Computed values

With DFT (r2SCAN), we obtain for the (44-81) twin boundary in WC-type TaN (remark: a lower structure may exist) a shortest N-N distance of 2.48 Å, a shortest N-Ta distance of 1.95 Å and a shortest Ta-Ta distance of 2.71 Å.

Calculations on the complex formed by Zr replacing Hf and Ta replacing Hf (ZrHf–TaHf) in monoclinic hafnium dioxide (charge -1, spin 1, about C1 symmetry, nucleus: Hf with 7 O at 2.06 to 2.24 Å, 4.04 Å from the atom with the most spin) with PBEsol on HSE06 geometries (remark: hardly checked against measurements for such a metal; the isotropic part lacks core polarization) yield an isotropic ¹⁷⁷Hf hyperfine coupling a of 4.91 MHz and an axial ¹⁷⁷Hf hyperfine coupling b (A∥ = a + 2b) of 0.42 MHz.

With r2SCAN with semicore states, we obtain for an O atom (bonded to 1 In and 3 Zn at 1.96 to 2.20 Å) in amorphous indium-zinc oxide (1:2 In:Zn) (non-defective cell, melt-quench realization 6) (remark: such values missed their lab check; a learned potential made the glass) a quadrupole coupling C_Q of ¹⁷O of -2.19 MHz.

Calculations on the reaction Rh(C2H4)2(acac)* → Rh(CH3C(O)CHC(CH2)O)(C2H4)2* + H* on Rh(211) precovered with 5.6 CH3 per nm² (1.78 nm² cell, acac: acetylacetonate) with RPBE//rev-vdW-DF2 (remark: the reactant is unbound in this method, so this means little) yield an activation barrier from the adsorbed reactant of 1.03 eV.

With r2SCAN+rVV10, we obtain for the perovskite modification of PbTiO3 ((111)-oriented film under -2% biaxial strain, space group P1) (remark: not checked against measurements; functionals give different space groups; one mode may be slightly unstable) a share of O in the valence band edge of 0.66, a share of Pb in the valence band edge of 0.33, a share of Ti in the conduction band edge of 0.94 and a share of O in the conduction band edge of 0.06.

Calculations on N at the coincidence interface of Cu(111) with Al-terminated wurtzite AlN(0001) (one solute atom per 0.72 nm², matched at 13:9 surface cells, rotated by 13.9°, AlN strained by -2.2% and -2.2%) with DFT (r2SCAN) (remark: not checked against measurements; an idealized interface, with no sites tried inside the AlN) yield a segregation energy from an interstitial site in bulk Cu (negative if bound) (most stable site) of -1.82 eV.

With DFT (r2SCAN), we obtain for the complex formed by C replacing O and As replacing Si (CO–AsSi) in α-quartz silicon dioxide (space group No. 154) (N↑ − N↓ equivalent to 2 μB at q = +3 and 1 μB at q = +2, higher-lying local minimum at q = +2) (remark: it has rearranged away from the named sites; one charge is never the lowest (negative U); the same atoms are lower as another defect; the spin is unsure; the pair isn't bound at some charges; an unsure charge correction; such values missed their lab check) a relaxation energy (charge +3, from the geometry of charge +2) of 1.22 eV, a Huang Rhys factor (charge +3, from the geometry of charge +2) of 41, an effective phonon energy (charge +3, along the +3/+2 configuration coordinate) of 23 meV, a relaxation energy (charge +2, from the geometry of charge +3) of 1.49 eV, a Huang Rhys factor (charge +2, from the geometry of charge +3) of 42 and an effective phonon energy (charge +2, along the +3/+2 configuration coordinate) of 30 meV.

Calculations on P trapped at a vacancy of Ti in Ti2AlC (space group P63/mmc) with PBEsol on rescaled r2SCAN geometries (remark: not checked against measurements; the lone vacancy reconstructs, with one Al atom moved from its own site to a site of Ti) yield a log10 of the vacancies per host atom needed to trap half of the P (100 °C) of -40.4, a log10 of the vacancies per host atom needed to trap half of the P (400 °C) of -22.9 and a log10 of the vacancies per host atom needed to trap half of the P (800 °C) of -14.8.

Calculations on the transition state for the gas-phase protolysis reaction WO(CH3O)2F2 + CH3OH → WO(CH3O)3F + HF (via the spin-singlet route) with ωB97X-D3(BJ) yield a magnitude of the imaginary frequency of 457 cm-1 and a total Hirshfeld charge on the first reactant's atoms of -0.08 e.

With hybrid DFT (HSE06), we obtain for As replacing In (AsIn) in indium(III) phosphide (InP) (charge +1, spin 1/2, about Td symmetry, nucleus: As with 4 P at 2.45 to 2.47 Å, part of the defect, 2.45 Å from the atom with the most spin) a quadrupole coupling eQVzz/h of ⁷⁵As of 0.00 MHz, a net spin on the atom (in its Voronoi cell) of 0.046 electrons, a net s spin on the atom (in its PAW sphere) of 0.126 electrons, a net p spin on the atom (in its PAW sphere) of -0.048 electrons and a net d spin on the atom (in its PAW sphere) of 0.001 electrons.

With DFT (r2SCAN), we obtain for an O atom (bonded to 1 In, 1 Ga and 1 Zn; 2.58 Å from the defect) at an O vacancy holding one H (charge -1; as H on metal; the missing O was bonded to 1 In, 2 Ga and 1 Zn; nearest metals Zn at 1.6 Å, Ga at 2.0 Å, Ga at 2.1 Å, In at 2.5 Å and Ga at 2.9 Å) in amorphous In-Ga-Zn oxide (In:Ga:Zn = 2:3:1) (remark: not checked against measurements; a learned potential made the glass; it may ionize in a larger cell; metals trap two of the electrons, and in HSE06 such forms are almost never as stable as charge +1; without the cell's charged background, about 0.2 eV higher per unit of positive charge; with the core hole its sign may differ) an initial-state O 1s binding-energy shift (relative to its element's mean in the defect-free film) of -0.09 eV and an initial-state O 1s binding-energy shift (relative to the same atom without the defect) of 0.23 eV.

With hybrid DFT (HSE06), we obtain for Si self-diffusion along the Σ3 (111)[1-10] symmetric tilt grain boundary in diamond-cubic Si (in the 0 charge state) (remark: not checked against measurements; a filled level lies in the conduction band, so the defect's own charge may not be the cell's) a migration barrier of the Si self-interstitial (along [1-10]) of 0.53 eV and a migration barrier of the Si self-interstitial (along [11-2]) of 0.53 eV.

Calculations on a Zn atom (bonded to 4 O; 2.46 Å from the defect) at interstitial H (charge -1; as a hydroxyl; nearest metals Zn at 2.4 Å, Zn at 2.4 Å, Zn at 2.5 Å, Ga at 2.6 Å and Zn at 2.8 Å) in amorphous gallium-zinc oxide (1:5 Ga:Zn) with DFT (r2SCAN) (remark: such values missed their lab check; a learned potential made the glass; metals trap two of the electrons, and in HSE06 such forms are almost never as stable as charge +1) yield a quadrupole coupling C_Q of ⁶⁷Zn of -21.7 MHz and a field-gradient asymmetry η of 0.63.

Calculations on a C atom (bonded to O and Co; one of 2 alike) of intact adsorbed dicobalt hexacarbonyl tert-butylacetylene on bare Cu(111) slab (adsorbed at a surface density of 0.67 × 10¹⁴ per cm²) with PBEsol ΔSCF on r2SCAN+rVV10 geometries (remark: its lab check passed, but had no case like this; partly dissociated, with a bond stretched by over 18%) yield a core-level C 1s binding energy (from the Fermi level, calibrated to one measured line) of 286.15 eV.

With DFT (r2SCAN), we obtain for interstitial C at the Si-core 90° Lomer dislocation in carborundum (SiC) (space group No. 216) (Burgers vector 1/2⟨110⟩, line along ⟨110⟩, glide plane (001), core structure: 5/7 ring, one defect per 12.3 Å of line) (remark: this method missed its lab check in Si; the crystal between the cell's cores is strongly sheared) a binding energy to the dislocation (positive if they attract, charge +1) of 3.97 eV, a binding energy to the dislocation (positive if they attract, charge +2) of 3.68 eV and a binding energy to the dislocation (positive if they attract, charge 0) of 4.37 eV.

Calculations on rock salt AlN with Dy on 25% of the cation sites (stress-free, one quasi-random Al36Dy12N48 cell) with DFT (PBEsol) (remark: not checked against measurements) yield a lattice constant a of 4.336 Å.

Calculations on Ru on Ga's site in wurtzite GaN (space group P63mc) (charge -1, spin 2, about Cs symmetry, nucleus: Ga with 4 N at 1.90 to 1.96 Å, 3.24 Å from the atom with the most spin, mean of 2 alike) with PBEsol on HSE06 geometries (remark: the ground state is unsure) yield a quadrupole coupling eQVzz/h of ⁶⁹Ga of -10.2 MHz and a net spin on the atom (in its Voronoi cell) of 0.012 electrons.

Calculations on the reaction Si-N + HCl → Si-Cl + H-N of one molecule with one Si-N bond in a-Si2N2O (after reaction at a single typical 1.72 Å bond, target Si originally 4-fold coordinated by N, leaving N 3-fold by Si at 118° and 128° to the bond) with r2SCAN+rVV10 (remark: a learned potential made the glass; other bonds change too; the molecule splits at another bond first; the attacked bond doesn't fully break) yield a Bader charge of the attacked Si of 3.06 e, a Bader charge of the leaving N of -2.04 e, a Bader charge of the molecule's Cl of -0.78 e and a Bader charge of the transferred H of 0.48 e.

Calculations on the band of the bend of OH bonded to Ga and In (mixed with the Hf-O stretch of OH bonded to Hf and In; the lower in wavenumber of 2 such; one mode per cell) at the reacting site before the step O-H* + O-HfCl3* → (O)2HfCl2* + HCl (earlier: HfCl4 binds at O-H and loses Cl as HCl) on a-InGaZnO4 (6.9 OH/nm²) (1.2 nm² supercell) with rev-vdW-DF2 (remark: not checked against measurements; one small patch, and a learned potential made the glass) yield an infrared intensity (per cell, field normal to the surface) of 1.1 km/mol.

Calculations on iridium monosilicide (IrSi) (space group No. 62) (MnP structure with b < a < c, under uniaxial tensile stress in the [001] direction) with DFT (r2SCAN) yield a distance between the Ir-Si neighbours that the load stretches most (at 12.5% tensile strain) of 2.660 Å, a distance between the Ir-Si neighbours that the load stretches most (at 15% tensile strain) of 2.709 Å, a distance between the Ir-Si neighbours that the load stretches most (at 17.5% tensile strain) of 2.791 Å, a distance between the Ir-Si neighbours that the load stretches most (at 18.8% tensile strain) of 2.816 Å and a distance between the Ir-Si neighbours that the load stretches most (at 20% tensile strain) of 2.738 Å.

Calculations on the band of the C-C stretch of CH3 bonded to C (2 modes per cell) at the reacting site after the step ZnEt2 → ZnEt* + Et* on Ru(0001) with 0.25 ML of O in hcp hollows, (2×2) (1.0 nm² supercell) with DFT (PBEsol) (remark: such values missed their lab check in r2SCAN+rVV10; the product may have lower forms) yield a harmonic wavenumber (intensity-weighted mean) of 1014 cm-1.

Calculations on an O atom (bonded to 3 In and 1 Zn; 2.50 Å from the defect) at interstitial H (charge +1; as a hydroxyl; nearest metals In at 2.6 Å, In at 2.6 Å, In at 2.7 Å, In at 2.7 Å and In at 2.8 Å) in a-In–Ga–Zn–O with cation ratio In:Ga:Zn = 5:1:3 with LAK on r2SCAN geometries (remark: such values missed their lab check; a learned potential made the glass) yield a quadrupole coupling C_Q of ¹⁷O of -1.81 MHz.

With transition-state theory on r2SCAN+rVV10, we obtain for a single Co adatom on Mo(110) under 1.5% of biaxial tension (remark: not checked against measurements; functionals disagree on its spin) a rate per path of hopping in the easiest direction (25 °C) of 390000 s⁻¹, a rate per path of hopping in the easiest direction (100 °C) of 9.2e+06 s⁻¹, a rate per path of hopping in the easiest direction (250 °C) of 3.4e+08 s⁻¹ and a rate per path of hopping in the easiest direction (400 °C) of 2.5e+09 s⁻¹.

With PBEsol on r2SCAN+rVV10 geometries, we obtain for a free-standing (110) film of 6 cation layers cut from rutile (P42/mnm) TiO2 (2×1 cell, bare, doped with 1 Mg for Ti and 1 O vacancy per 38 Å² cell, dopants in the outermost cation layer) (remark: the same calculation in r2SCAN+rVV10 missed its lab check) a segregation energy from the film's middle (negative if favorable) of -0.361 eV per Mg.

With r2SCAN+rVV10, we obtain for Zn/W co-doped zinc-blende GaN (6.25% Zn and 2.08% W, as fractions of cation sites) (σ = 0, single SQS configuration, Ga44Zn3WN48) a mean Bader charge of Ga of 1.65 e, a mean Bader charge of Zn of 1.10 e, a mean Bader charge of W of 2.48 e and a mean Bader charge of N of -1.64 e.

Calculations on gaseous SiH3(iPr) (name: isopropylsilane) with G0W0@ωB97X-D3(BJ)//ωB97X-D3(BJ) yield a binding energy of occupied level 1 (counted from the highest, with levels of like energy grouped) of 10.7 eV, a binding energy of occupied level 2 (counted from the highest, with levels of like energy grouped) of 12.1 eV, a binding energy of occupied level 3 (counted from the highest, with levels of like energy grouped) of 12.5 eV, a binding energy of occupied level 4 (counted from the highest, with levels of like energy grouped) of 12.7 eV, a binding energy of occupied level 5 (counted from the highest, with levels of like energy grouped) of 13.9 eV and a binding energy of occupied level 6 (counted from the highest, with levels of like energy grouped) of 14.4 eV.

Calculations on the band of the Si-N stretch of NH2 bonded to Si (mixed with the motion of the slab's own bonds; 7 modes per cell) at the reacting site before the step N-H* + MoF6 → N-MoF5* + HF on β-Si3N4(0001) covered with NH2 (6.0 nm⁻²) and NH (6.0 nm⁻²) (1.5 nm² supercell) with DFT (PBEsol) (remark: not checked against measurements; other bonds also changed, which the equation doesn't show; rough, from few k-points) yield an infrared intensity (per cell, summed over both in-plane directions) of 570 km/mol.

With r2SCAN with semicore states, we obtain for an O atom (bonded to 2 In and 1 Ga at 1.83 to 2.25 Å) in amorphous In-Ga-Zn oxide (In:Ga:Zn = 3:1:1) (defect-free, quenched sample 5) (remark: such values missed their lab check; a learned potential made the glass) a quadrupole coupling C_Q of ¹⁷O of -5.44 MHz.

Calculations on the reaction ScCp3(g) + 9/2 SiH2I2(g) → ScSi(s) + 7/2 SiI2(g) + 15/2 C2H2(g) + 9/2 H2(g) + 2 I(g) with RPBE//rev-vdW-DF2 (remark: this method missed its lab check, putting depositions too far uphill) yield an electronic reaction energy of 22.81 eV, a reaction free energy with each gas at 1 bar (200 °C) of 13.36 eV, a reaction free energy with each gas at 1 bar (300 °C) of 11.59 eV and a reaction free energy with each gas at 1 bar (400 °C) of 9.81 eV.

Calculations on a single Hf atom adsorbed on the bare (001) surface of W2N in the tetragonal β-Mo2N structure with r2SCAN+rVV10 (remark: this method missed its lab check on barriers; the adatom is metastable, as it's lower once it enters or rearranges the surface; it may sink or react before it hops; the slab's magnetism may be an artefact; the surface is metastable, as it has a lower form) yield a hopping diffusion barrier in the easiest direction of 1.197 eV.

With DFT (r2SCAN), we obtain for substitutional Mo on the Al site at the Σ3 (112)[1-10] symmetric tilt grain boundary of CsCl-type IrAl (most stable site, solute coverage of 1 atom per 0.88 nm²) a shortest Mo-Ir distance from the solute of 2.52 Å, a shortest Mo-Al distance from the solute of 2.87 Å, a Bader charge of the Mo solute of 1.03 e, a Hirshfeld magnetic moment of the Mo solute of 0.00 μB and a Voronoi volume of the Mo solute of 14.4 Å³.

With r2SCAN+rVV10//rev-vdW-DF2, we obtain for the reaction Si3H8* + Br* → SiH3SiH2SiH2* + HBr* on Si/Ti-terminated C54-TiSi2(131) (axes a < b < c) (remark: not checked against measurements; a bond is so stretched that an adsorbate may be little more than its pieces) a reaction energy (each species adsorbed separately) of 1.19 eV.